Calculated properties

ordered Sn₀.₂₅Ge₀.₂₅Si₀.₅O₂ (space group No. 6), 2 + 2 superlattice | PBE (remark: doubtful: it includes the strain energy of another functional's geometry) | formation energy -2.0 eV/atom
VSnSe4 (space group P-3m1) | PBE (remark: doubtful: it includes the strain energy of another functional's geometry) | formation energy -0.4 eV/atom
NbSbTe₈ (space group No. 83), 2 + 2 superlattice | PBE | formation energy -0.1 eV/atom
HfZrV2Re2 (space group Pmma), 2 + 2 superlattice | PBE (remark: doubtful: it includes the strain energy of another functional's geometry) | formation energy -0.4 eV/atom
W₂VCrN₄ (space group No. 25), 2 + 2 superlattice | PBEsol (remark: doubtful: it includes the strain energy of another functional's geometry) | formation energy -0.7 eV/atom
ordered In₀.₇₅Ga₀.₂₅Te₀.₅Se₀.₂₅S₀.₂₅ (space group No. 156), 1 + 1 superlattice | rev-vdW-DF2 | formation energy -0.4 eV/atom
In2GaAlAs4 (space group P-4m2) | PBEsol | formation energy -0.3 eV/atom
AlInN2 (space group R-3m) | PET-OMat-S (machine-learned potential) | formation energy -0.4 eV/atom
CaMgAsBr (space group Pmm2) | PBE (remark: doubtful: it includes the strain energy of another functional's geometry) | formation energy -1.1 eV/atom
chalcopyrite ZnSnAs₂ | PET-MAD-S 1.6 (machine-learned potential) | formation energy -0.3 eV/atom [measured: formation enthalpy -58.6 kJ/mol]
ordered Sn₀.₇₅Si₀.₁₂₅Ge₀.₁₂₅ (space group No. 115), 1 + 1 superlattice | PET-MAD-S 1.6 (machine-learned potential) | formation energy 0.1 eV/atom
CsKSn2P2 (space group P3m1), 2 + 2 superlattice | PET-OMAD-S (machine-learned potential) | formation energy -0.4 eV/atom
SnPbSSe (space group No. 156), 4 + 4 superlattice | PBEsol | formation energy -0.4 eV/atom
PdNiGeSi (space group Pmm2) | SevenNet-0 (machine-learned potential) | formation energy -0.3 eV/atom
ordered Zn₀.₅Cd₀.₅CO₃ (space group No. 155), 2 + 2 superlattice | SevenNet-l3i5+D3(BJ) (machine-learned potential) | formation energy -1.4 eV/atom
ordered Hf₁.₅Zr₁.₅CN (space group No. 146), 2 + 2 superlattice | MACE-MPA-0 (machine-learned potential) | formation energy -1.1 eV/atom